DFT results

According to LDA, the (11-20) surface plane of ordered Cd0.5Hg0.5Te in P3m1 (slab thickness = 9.2 Å) has an E_vac − E_VBM of 5.4 eV.